Simulation summary

compound  space group  system  theory  remark  result
aqueous cleavage of the Ge-Ge bond of GeH2(GeH3)-GeH3 (a cluster model of germanium) by water (helped by ethylenediamine)  -  direct mechanism with no adduct intermediate, 3 additional explicit waters, etchant concentration 1 mol/L  PBE0-D3(BJ)/SMD//B3LYP-D4  this method missed its lab check  Gibbs free energy of the reactant complex relative to the separated reactants at 25 °C 20.7 kJ/mol; ΔG of the intermediate vs. separated reactants (bond broken, new group bound to the center, 25 °C) 100.2 kJ/mol; ΔG(separated reactants → TS2) at 25 °C (H transfer) 120.0 kJ/mol; relative free energy of the product complex (PC) at 25 °C, with the sum of the isolated reactants set to zero 49.4 kJ/mol
pristine p(2×2)-reconstructed Si(100) with buckled dimers  -  surface Si atom (bonded to 3 Si, and to I of the adsorbate; 0.4 Å below the adsorbate-free surface's top heavy atom; one of 2 alike) beside intact adsorbed HfI4, 0.85 nm⁻² coverage  r2SCAN on r2SCAN+rVV10 geometries  -  ground-state Bader charge of Si 0.09 e; Si Bader charge (core-hole state, incl. hole charge) -0.96 e; spread of the Si 2p3/2 initial-state shifts across like atoms (highest minus lowest) 0.11 eV
the gas-phase reaction Ti(iPr)(OMe)3 → Ti(OMe)3 + iPr  -  -  a collision-limit estimate on PBE0-D3(BJ)  not checked against measurements  log10 of the upper-bound first-order rate constant (s⁻¹) in the high-pressure limit at 200 °C -0.4; log10 of the upper-bound first-order rate constant (s⁻¹) in the high-pressure limit at 300 °C 3.4; log10 of the upper-bound first-order rate constant (s⁻¹) in the high-pressure limit at 400 °C 6.1
gaseous W(CO)4(CNMe)  -  name: tetracarbonyl(methyl isocyanide)tungsten  ωB97X-D3(BJ)  -  W Hirshfeld charge 0.12 e; lowest net charge of one carbonyl ligand from Hirshfeld population analysis -0.14 e; most positive stockholder (Hirshfeld) charge on a single carbon monoxide ligand -0.04 e; Hirshfeld charge on the methyl isocyanide ligand 0.18 e
Si-terminated HfSi(210) (lattice constants b < c < a) with adsorbed SiBr2Cl2  -  -  detailed balance with unit sticking on r2SCAN+rVV10//rev-vdW-DF2  the same calculation in rev-vdW-DF2 missed its lab check on binding energies  log10 k_des (s⁻¹) at 200 °C 8.5; log10 k_des (s⁻¹) at 300 °C 9.9; log10 k_des (s⁻¹) at 400 °C 10.8
slab model of the tetragonal HfO2 (001) surface (P42/nmc, free-standing, 6 cation layers)  -  hkl in the 3.6 × 3.6 × 5.2 Å cell setting, 1 HF/25 Å² adsorbed on each face  HSE06 on r2SCAN+rVV10 geometries  not checked against measurements; the film left that phase as it relaxed, and what it became depends on the search; sensitive to the arrangement of H  absolute vacuum-level difference between the two surfaces 0.23 eV
Al substituting for Co at the coincidence interface between O-terminated α-quartz SiO2(0001) and B20 CoSi(001)  -  one impurity atom per 1.54 nm², near-coincidence match of 8:7 surface cells, in-plane rotation 0°, misfit accommodated by straining SiO2 2.9% and 1.8%  RPBE  not checked against measurements; an idealized interface, with no sites tried inside the SiO2; the partner has distorted; the host has moments that may be an artifact; the interface was relaxed in a higher electronic state  solute segregation energy to the energetically preferred site from a substitutional site in bulk CoSi (negative if bound) -2.47 eV
monoclinic zirconia  -  Os_Zr center, μ_tot(q = +3) = 1 μB, μ_tot(q = +2) = 2 μB  HSE06  the host also self-traps holes; such energies were too low in their lab check  vertical excitation energy from the VBM to the defect level, initial charge state +3 1.59 eV
amorphous In-Ga-Zn oxide (In:Ga:Zn = 10:1:1)  -  6 Zn atoms, defect-free, quenched sample 2  r2SCAN  not checked against measurements; a learned potential made the glass  standard deviation of the initial-state Zn 1s core-level shift across atoms 0.29 eV; most negative Zn 1s core-level binding-energy shift from the average (initial-state approximation) -0.49 eV; highest Zn 1s binding energy shift from the atoms' average in the initial-state approximation 0.41 eV
a-SiO2 slab with 4.1 surface OH per nm²  -  H2O adsorbed on a full inhibitor layer of 1,2,4-triazole (bound by triazole + OH* → C2H2N3* + H2O; 3.4 per nm²), A = 1.45 nm² per cell  r2SCAN+rVV10  one patch of a glass that a learned potential made; the slab has a lower form  d_min(O_molecule–Si_surface) 1.93 angstrom; d_min(H_molecule–N_surface) 1.73 angstrom; maximum O-H bond elongation upon adsorption 5 %; Bader net charge of the adsorbate -0.04 e
carbon  P63/mmc, no. 194  graphite-type, tensile axis ∥ [2-1-10], all other σ_ij = 0  r2SCAN+rVV10  -  lateral strain ε_lat normal to the plane containing the load axis and [0001] at 25% longitudinal tensile strain -2.4 %; lateral strain ε_lat normal to the plane containing the load axis and [0001] at 27.5% longitudinal tensile strain -2.4 %; lateral strain ε_lat normal to the plane containing the load axis and [0001] at 30% longitudinal tensile strain -2.6 %; lateral strain ε_lat normal to the plane containing the load axis and [0001] at 32.5% longitudinal tensile strain -2.6 %; lateral strain ε_lat normal to the plane containing the load axis and [0001] at 35% longitudinal tensile strain -2.7 %; lateral strain ε_lat normal to the plane containing the load axis and [0001] at 37.5% longitudinal tensile strain -2.8 %
(0001) surface of β-Si3N4 terminated by NH2 (6.0 nm⁻²) and NH (6.0 nm⁻²)  -  etch step (*N)2(*NH)SiH + H2O(g) → (*N)2(*NH)Si(OH) + H2(g) (H2O replacing H), simulation cell of 1.50 nm²  transition-state theory on r2SCAN+rVV10  this method missed its lab check on barriers  log10 of the reaction rate per free site in s⁻¹ from the gas phase at 1 Torr and 25 °C -22.2; log10 of the reaction rate per free site in s⁻¹ from the gas phase at 1 Torr and 250 °C -11.7; log10 of the reaction rate per free site in s⁻¹ from the gas phase at 1 Torr and 600 °C -6.0; log10(k/s⁻¹) for barrier crossing from the adsorbed state at 25 °C -20.8; log10(k/s⁻¹) for barrier crossing from the adsorbed state at 250 °C -6.3; log10(k/s⁻¹) for barrier crossing from the adsorbed state at 600 °C 1.4
gas-phase abstraction Ru(C6H6)(chd) + CH3 → Ru(cyclo[CH2CHCHCHCHCH])(C6H6) + CH4  -  chd: 1,3-cyclohexadiene  transition-state theory with Eckart tunneling on ωB97M-V//ωB97X-D3(BJ)  not checked against measurements  log10(k_∞/k_coll) at 100 °C -8.9; log10(k_∞/k_coll) at 200 °C -8.1; log10(k_∞/k_coll) at 300 °C -7.5; log10(k_∞/k_coll) at 400 °C -7.0
pristine am-InGaZnO4 surface  -  O atom (bonded to C, and to Zn of the surface) of intact adsorbed CoCp(CO)2, 0.86 nm⁻² coverage  PBEsol ΔSCF on r2SCAN+rVV10 geometries  not checked against measurements; one small patch, and a learned potential made the glass; a bond of the surface opens  core-level O 1s binding-energy shift (relative to O bonded to C in gaseous CoCp(CO)2) -1.76 eV
isolated Mo atom on Rh(111) precovered with 1/4 monolayer of Cl  -  -  r2SCAN+rVV10  this method missed its lab check on metal adatoms; the adatom is metastable, as it's lower once it enters or rearranges the surface; the slab's magnetism may be an artefact; the added element's arrangement is assumed  adatom adsorption energy E_ads (gas-phase atom as zero, negative if bound) -5.395 eV
NH3 overlayer on NiSi(111) with both Ni and Si exposed  -  in-plane cell area 1.16 nm²  optB88-vdW//rev-vdW-DF2  not checked against measurements  average binding energy per adsorbate at 0.9 per nm², with negative meaning bound -1.13 eV
O adatom on a freestanding TiS3 monolayer  -  -  dielectric-dependent range-separated hybrid r2SCAN  the same atoms are lower as another defect; such values missed their lab check  E(1+/0) - E_VBM 0.47 eV; E_CBM - E(1+/0) 1.03 eV; vacuum-aligned ε(+1/0) -5.55 eV
wet-etch step in which aqueous HF2⁻ breaks the Si-Ge bond of the SiGe cluster model Si(GeH3)F2-GeH3  -  microsolvated by 3 extra waters, 1 mol/L etchant, associative route  ωB97M-V/C-PCM//B3LYP-D4  this method missed its lab check; B3LYP-D4 and ωB97M-V disagree, so the saddle may be misplaced; ωB97M-V's barriers for Ge and SiGe are far above those from measured etch rates  Δ‡G at 25 °C (greatest increase from the reactants or any preceding local minimum) 41.4 kJ/mol; common logarithm of the transition-state theory (TST) rate per bond per second in 1 molar etchant at 25 °C 5.5
O vacancy close to the Si(001)/Si4O5N2 interface  -  2.7 Å into a-Si4O5N2 from interface 2, 2 Si neighbors, E_F = E_VBM(Si), O2 molecule reference  HSE06  one site in one model; not checked against measurements  defect formation energy in charge state +1 6.47 eV; defect formation energy in charge state 0 5.87 eV
Ru(0001) surface carrying 23.8 adsorbed hydrogen atoms per nm², with no termination before adsorption  -  surface area of 0.76 nm² per cell  rev-vdW-DF2//r2SCAN+rVV10  r2SCAN+rVV10 missed its lab check on level shifts  Φ 4.86 eV; modification-induced work function change, ΔΦ -0.37 eV
the reaction Co(NO)* → Co* + NO* on Al/Co-terminated CoAl(110)  -  -  rev-vdW-DF2  the saddle has no imaginary mode on a rigid slab; an earlier saddle may be higher  TS Co···O distance (bond cleavage) 2.33 angstrom; transition-state net Bader charge of the adsorbate -1.10 e; zero-point energy contribution to the forward activation barrier -0.04 eV
clean CoSi2(111) surface with Si–Co–Si trilayer termination  -  surface Si atom (bonded to 3 Co and 3 Si, and to Cl of the adsorbate; level with the adsorbate-free surface's top heavy atom) beside intact adsorbed AlMe2Cl, 0.91 nm⁻² coverage  RPBE ΔSCF on r2SCAN+rVV10 geometries  its lab check passed, but had no case like this; at best metastable, as a reacted form is lower  silicon 2p3/2 electron binding energy below the Fermi level after calibration against a single experimental peak 99.69 eV; ΔBE(Si 2p3/2) vs. the substrate peak 0.20 eV
MoO2(C2H5)Br* fragmentation step giving MoO2Br* + C2H5* on an Mo(110) slab  -  -  rev-vdW-DF2  this method puts whole depositions too far uphill  reaction energy at infinite separation of the adsorbed species -0.23 eV
the gas-phase ligand exchange Ir(MeCp)(cod) + AlH3 → IrH(cod) + AlH2(MeCp)  -  cod: 1,5-cyclooctadiene  r2SCAN-D4//ωB97X-D3(BJ)  not checked against measurements; one step's saddle wasn't found in DFT  enthalpy of the singlet transition state for step 1 of 2 relative to the separated reactants at 298 K 10.2 kJ/mol